First-principles data

crystal, space group, system, method, remark, result
bare (10-10) face of beta-Si3N4, -, "surface Si atom (bonded to 3 N, and to O of the adsorbate; 0.3 Å above the adsorbate-free surface's top heavy atom) beside intact adsorbed EtOH, θ = 0.76 nm⁻²", r²SCAN ΔSCF on r²SCAN+rVV10 geometries, "its lab check passed, but had no case like this; a bond of the surface opens", "core-level Si 2p3/2 binding energy (from the vacuum level of the adsorbate-free surface, calibrated to one measured line) 108.39 eV; core-level Si 2p3/2 binding-energy shift (relative to the substrate's own line) 1.00 eV; initial-state part of the Si 2p3/2 shift (relative to the substrate's own line) 0.78 eV; final-state (screening) part of the Si 2p3/2 shift (relative to the substrate's own line) 0.22 eV"
adsorbate-free α-Al2O3(0001), -, "band of the antisymmetric Si-C stretch of CH3 bonded to Si (mixed with the rock of CH3 bonded to Si; the lower in wavenumber of 2 such; one mode per cell) at the reacting site after the step SiMe2(NMe2)2 → SiMe2(NMe2)* + NMe2*, supercell cross-section 1.4 nm²", GGA-PBEsol, "such values missed their lab check in r2SCAN+rVV10; other bonds also changed, which the equation doesn't show; the product may have lower forms", harmonic wavenumber 680 cm-1
gas-phase ion-pair formation e⁻ + MoCp(OH)2 → Mo(OH)2⁺ + Cp⁻ + e⁻, -, -, CCSD(T)//ωB97X-D3(BJ), not checked against measurements; a ground state's spin is unsure, thermochemical threshold energy at 0 K 8.88 eV
one tungsten adatom on a 1×1 commensurate ruthenium overlayer two atomic layers thick on Pt(111), -, -, RPBE, the same calculation in r2SCAN+rVV10 missed its lab check on metal adatoms; the added element's arrangement is assumed, adsorption energy from the free atom (negative if bound) -6.178 eV
amorphous HfO2 film on amorphous InGaZnO4, -, O atom (bonded to 1 Zn at 1.91 Å and 2 In at 2.04 to 2.14 Å; 5.2 Å from the defect's centre; 5.3 Å into the amorphous InGaZnO4 from the interface) at a Ga vacancy with added 2 H (charge +2; spin moment 1 μB; 2.3 Å into the amorphous InGaZnO4 from the interface) in a stack, PBEsol ΔSCF on HSE06 geometries, atoms' shifts narrowly missed their lab check; one small model of the interface; the mean of any spin-split line; includes a wider rearrangement of the stack; atoms move off their sites, core-level O 1s binding-energy shift (relative to the mean line inside the amorphous InGaZnO4 without the defect) -0.52 eV
the reaction SiHCl3* → SiHCl2* + Cl* on Si-terminated tetragonal MoSi2(112) precovered with 19.4 Mo per nm², -, 1.24 nm² cell, harmonic transition-state theory on optB88-vdW//rev-vdW-DF2, the same calculation in rev-vdW-DF2 missed its lab check on clean surfaces' barriers; an adsorbed state may be short-lived; it may split as it lands; no saddle was found on the path; further bonds break past the saddle, log10 of the forward rate constant in s⁻¹ (200 °C) 9.8; log10 of the forward rate constant in s⁻¹ (300 °C) 10.4; log10 of the forward rate constant in s⁻¹ (400 °C) 10.9
subsurface interstitial S under the ferromagnetic Co(0001) surface, -, "S coverage of 2.1 atoms/nm², most favorable site 2.15 to 4.3 Å beneath the surface", r²SCAN+rVV10 on rescaled rev-vdW-DF2 geometries, "the same calculation in rev-vdW-DF2 missed its lab check on pure metals; metastable, as a structure with a displaced host atom lies lower", "absorption energy (S taken from gaseous H2S minus H2, negative if exothermic) 2.68 eV; energy relative to S on the surface 4.66 eV"
am-HfO2 with a surface OH concentration of 6.7 per nm², -, "Cl atom (bonded to In, and to Hf of the surface) of intact adsorbed InCl3, θ = 0.84 nm⁻²", r²SCAN ΔSCF on r²SCAN+rVV10 geometries, "not checked against measurements; one small patch, and a learned potential made the glass", core-level Cl 2p3/2 binding-energy shift (relative to Cl bonded to In in gaseous InCl3) -2.65 eV; initial-state part of the Cl 2p3/2 shift (relative to Cl bonded to In in gaseous InCl3) -1.47 eV; final-state (screening) part of the Cl 2p3/2 shift (relative to Cl bonded to In in gaseous InCl3) -1.18 eV
adsorbate-free Ag(111), -, "reaction N2H4 → NHNH2* + H* (dissociative adsorption), periodic surface cell, 1.15 nm²", r²SCAN+rVV10, -, Bader charge of the reacting Ag atom at the transition state 0.17 e; Bader charge of the reacting N atom at the transition state -0.51 e; Bader charge of the reacting H atom at the transition state -0.12 e
Si2Cl6 adsorbed on bare GaN(10-10), -, "coverage 1.01 per nm², intact", RPBE-D3//r²SCAN+rVV10, "not checked against measurements; partly dissociated, with a bond stretched by over 18%; at best metastable, as a reacted form is lower in r2SCAN+rVV10", adsorption energy (negative if bound) -2.00 eV
a-Ga-Zn-O (cation ratio Ga:Zn = 2:1), -, "Zn atom (with a share of the trapped electrons; neighbours O at 1.99, 2.03 and 2.10 Å; nearest metal Ga at 2.46 Å; 1.85 Å from the defect) at an O vacancy with one H 2.2 Å away (charge -1; as H on metal; the missing O was bonded to 2 Ga and 1 Zn; the metals nearest to the vacant site are Ga at 1.2 Å, Zn at 1.9 Å, Ga at 2.4 Å, Ga at 2.7 Å and Zn at 3.1 Å)", LAK on r²SCAN geometries, such values missed their lab check; a learned potential made the glass; metals trap two of the electrons, quadrupole coupling C_Q of ⁶⁷Zn 20.1 MHz; field-gradient asymmetry η 0.22
IrO2, P42/mnm, "B trapped at a vacancy of Ir, B next to 3 O", PBEsol on rescaled r²SCAN geometries, not checked against measurements, "binding energy of interstitial B to the vacancy (positive if they attract, without zero-point energy) 4.57 eV; binding energy of interstitial B to the vacancy (positive if they attract, with zero-point energy from r2SCAN) 4.56 eV"
aqueous cleavage of the Si-H bond of Si(OSiH3)(SiH3)2-H (a cluster model of silicon's native oxide) by F⁻ with NH4⁺, -, "explicit solvation by 3 extra waters, 1 molar etchant in preassociated form, associative channel", PBE0-D3(BJ)/SMD//B3LYP-D4, this method missed its lab check; the change with temperature is unreliable, "log10 of the Eyring rate per bond in s⁻¹ (80 °C, 1 mol/L of preassociated etchant) 1.2"
the gas-phase dissociation SnF4(CO) → SnF3(CO) + F, -, -, CCSD(T)//ωB97X-D3(BJ), not checked against measurements, bond dissociation energy at 0 K 4.81 eV
"dimer-reconstructed (100) face of Si0.5Ge0.5 with OH bound to each dimer's silicon atom and H to its germanium partner, alternating sides along the row", -, "etch step (*GeH)(*Si)2Si(OH) + HF(g) + HF(g) → (*Si)2SiF(OH) + *GeH2 + HF(g) (HF breaking the Si-Ge dimer bond, with a second HF as the proton's relay), scission of the 2.47 Å bond at the Si center initially coordinated by one O (1.66 Å), two Si (2.35, 2.36 Å) and one Ge (2.47 Å), 1.22 nm² cell", r²SCAN+rVV10, not checked against measurements; one random arrangement of the alloy, "co-adsorption energy of both molecules before reaction (negative if bound) -1.46 eV; reaction energy (from the separated reactants to the separated products) -1.51 eV; reaction energy (from the separated reactants to the separated products, at the best site found) -1.56 eV; reaction energy (from the separated reactants to the adsorbed products, before desorption) -1.98 eV; desorption energy of the gaseous product 0.48 eV"
vertical stack of monolayer PtS2 (top) and polar monolayer CuBiP2S6 (bottom), -, "polar dipole away from PtS2 → toward PtS2, √3×√3 on 1×1 rotated 30°, polar layer strained", r²SCAN+rVV10, not checked against measurements, change in energy -1.41 meV/Å²; change in the electrostatic potential step (vacuum above minus below) 0.596 V; change in the mean electrostatic potential at PtS2's atoms relative to the polar layer's 0.331 V
Ge4Se3S, P-1, "interstitial Ti, an ordered alloy", r²SCAN+rVV10 with HSE06 band edges, a lower state may be missing; such peaks were too low in GaN, emission peak if radiative (hole capture at charge 0) 0.67 eV
V2N, P-31m, "interstitial O, most stable site, O taken from H2O with release of H2", r²SCAN+rVV10 on rescaled r²SCAN geometries, not checked against measurements, solution energy (without zero-point energy) -0.04 eV; solution energy (with zero-point energy from r2SCAN) -0.25 eV
step Ni(CH3)Cl* + H* → NiCl* + CH4* on NiAl(100) with Al termination, -, -, harmonic transition-state theory on rev-vdW-DF2, this method missed its lab check on barriers, "log10 of the forward rate constant in s⁻¹ (200 °C, per site at unit coverages) 1.6; log10 of the forward rate constant in s⁻¹ (300 °C, per site at unit coverages) 3.7; log10 of the forward rate constant in s⁻¹ (400 °C, per site at unit coverages) 5.2; log10 of the backward rate constant in s⁻¹ (300 °C, per site at unit coverages) 6.0"
cubic yttrium(III) oxide, Ia-3, "cobalt on the yttrium site, charge +2, spin 3, on the Y site with 6 O at a mean 2.28 Å, about C1 symmetry, nucleus: Co with 4 O at 1.83 to 1.85 Å, part of the defect and with the most spin", PBEsol on HSE06 geometries, "not checked against measurements; a lower, rearranged state exists; the sign means little, as η is near 1", quadrupole coupling eQVzz/h of ⁵⁹Co 25.2 MHz
GaAs (gallium(III) arsenide), -, "tantalum on the gallium site, charge +1, spin 1/2, about D2d symmetry, nucleus: Ta with 4 As at 2.50 Å, part of the defect and with the most spin", HSE, -, net spin on the atom (in its Voronoi cell) 0.812 electrons; net s spin on the atom (in its PAW sphere) 0.147 electrons; net d spin on the atom (in its PAW sphere) 0.643 electrons
4H-carborundum, -, "gold on the silicon site, 4H polytype, charge -1, spin 1, on the hexagonal site of Si, about Cs symmetry, nucleus: Si with 4 C at 1.81 to 1.90 Å, 3.06 Å from the atom with the most spin, mean of 3 alike", DD-PBE0 on HSE06 geometries, the ground state is unsure, net spin on the atom (in its Voronoi cell) 0.009 electrons
"germanium-doped, cation-deficient ZnO, hexagonal BN-like polymorph with planarity enforced, 2.08% dopant and 2.08% compensating vacancies on cation sites", -, "cell and ions relaxed to zero stress, single Zn46GeO48 SQS cell", r²SCAN+rVV10, not checked against measurements, energy relative to the wurtzite phase 92.2 meV per formula unit
a-In-Ga-O (cation ratio In:Ga = 3:1), -, "O atom (neighbours Ga at 1.93 Å (which has 6 O), Ga at 1.98 Å (5 O), In at 2.24 Å (6 O), In at 2.27 Å (6 O)), pristine structure from quench run 8, 1 eV line broadening, absolute energy scale set by the measured peak of ZnO", LAK with a full core hole on r²SCAN geometries, such values missed their lab check; a learned potential made the glass, onset of the O K-edge absorption (where the cross-section reaches 0.25 Mb) 532.48 eV; centroid of the O K-edge absorption (over 528 to 548 eV) 538.91 eV; peak energy of the O K-edge absorption (1st of 3 peaks) 534.4 eV; peak energy of the O K-edge absorption (2nd of 3 peaks) 539.3 eV; peak energy of the O K-edge absorption (3rd of 3 peaks) 541.1 eV